Calculated properties

Within PBE+D3(BJ), a 2D sheet of monoclinic TaSnSe₄ in C2/m (2L) is found to have a vacuum work function of 5.30 eV. orthorhombic Zn₂Al₃(001) surface in Immm (14.1-Å-thick slab) was studied in optB88-vdW, where its vacuum work function equals 4.30 eV. A thin (0001)-oriented layer of antimony (thickness ≈ 15 Å, Ge substituted for the outermost Sb) was studied in GGA-PBE, where its vacuum work function equals 4.53 eV. Within rev-vdW-DF2, a 2D sheet of rhombohedral PbHgSe₂ in R3m (3L) (remark: doubtful) is found to have a vacuum work function of 6.03 eV. Within GGA-PBEsol, a thin (101)-oriented layer of Hf₂Ge (thickness ≈ 8 Å, Zn substituted for the outermost Hf) is found to have a vacuum work function of 4.24 eV. A 2D sheet of ReSSe was studied in GGA-PBE (remark: doubtful), where its vacuum work function equals 4.09 eV. tetragonal titanium diantimonide(101) surface in I4/mcm (8.7-Å-thick slab) was studied in GGA-PBEsol, where its vacuum work function equals 4.17 eV. Within GGA-PBEsol, a sheet of WMo3Se2Te6 in Pm (2 layers) (remark: doubtful) is found to have a vacuum work function of 4.83 eV. Within GGA-PBEsol, tetragonal Co₂NiSi₆(101) surface in I4/mmm (3.7-Å-thick slab) is found to have a vacuum work function of 4.71 eV. rock-salt indium phosphide(001) surface in Fm-3m (16.4-Å-thick slab) was studied in GGA-PBE, where its vacuum work function equals 4.63 eV. Experimentally, InP (zincblende, F-43m) has a work function of 4.65 eV. B20 ruthenium monosilicide(001) surface (9.5-Å-thick slab) was studied in r2SCAN meta-GGA, where its vacuum work function equals 4.62 eV. Within GGA-PBE, the (100) surface of NbWSi4 in C2/m (12.1 Å film) is found to have a vacuum work function of 4.26 eV. Within GGA-PBE, L11 PtCu(11-20) surface (5.5-Å-thick slab) is found to have a vacuum work function of 5.08 eV. C40 HfSn₂(0001) surface (5.1-Å-thick slab) was studied in GGA-PBEsol, where its vacuum work function equals 3.95 eV. monoclinic ordered Hf₀.₅Zr₀.₅Si(100) surface in P2₁/m (10.6-Å-thick slab) was studied in vdW-DF, where its vacuum work function equals 3.44 eV. A 2D sheet of monoclinic TaNbO₂S₂ in Cm (1L nanosheet) was studied in GGA-PBE, where its vacuum work function equals 6.10 eV. Within GGA-PBEsol, P substituting for O in a sheet of WO2 (4.17% P) (remark: doubtful) is found to have a vacuum work function of 6.50 eV. hcp silver(0001) surface in P6₃/mmc (18.8-Å-thick slab) was studied in RPBE, where its vacuum work function equals 4.27 eV. In the lab, Ag (Fm-3m) shows a work function of 4.52 eV. A 2D sheet of SbVTe₂Se₂ was studied in GGA-PBEsol, where its vacuum work function equals 5.05 eV. The (100) surface of WMo in Cmmm (9.4 Å film) was studied in GGA-PBE, where its vacuum work function equals 4.03 eV. monoclinic ordered MnSi₀.₅Ge₀.₅(100) surface in P2₁ (13.8-Å-thick slab) was studied in r2SCAN meta-GGA (remark: doubtful), where its vacuum work function equals 4.42 eV. Within GGA-PBE, a thin (010)-oriented layer of BeNi₃Al₂ (parent-cubic {110} orientation, thickness of about 12 Å, with replacement of the outermost aluminum by gallium) is found to have a vacuum work function of 4.63 eV. Within GGA-PBE, a thin (10-10)-oriented layer of iron monosilicide (thickness ≈ 7 Å, Ge substituted for the outermost Si) is found to have a vacuum work function of 4.46 eV. Within PW91, a thin (101)-oriented layer of BaZn₂As₂ (slab thickness of about 8 Å, indexed in the ordered cell, As atoms nearest the surface replaced with Bi) is found to have a vacuum work function of 3.61 eV. orthorhombic CoPtNi(010) surface in Imm2 (3.6-Å-thick slab) was studied in GGA-PBEsol, where its vacuum work function equals 5.04 eV. The (010) surface of Ti2CN in Pmmn (6.4 Å film) was studied in GGA-PBEsol, where its vacuum work function equals 3.51 eV. Within r2SCAN meta-GGA, tetragonal titanium aluminide(100) surface in P4/nmm (7.0-Å-thick slab) is found to have a vacuum work function of 3.48 eV. The (11-20) surface of L11 NiCu in R-3m (7.4 Å film) was studied in BLYP, where its vacuum work function equals 3.98 eV. hexagonal TiNbAlC(11-20) surface in P-6m2 (7.7-Å-thick slab) was studied in DFT-LDA, where its vacuum work function equals 3.37 eV. cubic ZnPb(110) surface in Pm-3m (7.8-Å-thick slab) was studied in WC, where its vacuum work function equals 3.83 eV. Within GGA-PBE, trigonal MnFeNi(11-20) surface in P3m1 (4.9-Å-thick slab) (remark: doubtful) is found to have a vacuum work function of 4.46 eV. cubic VPt₃(111) surface in Pm-3m (8.9-Å-thick slab) was studied in BLYP, where its vacuum work function equals 4.73 eV.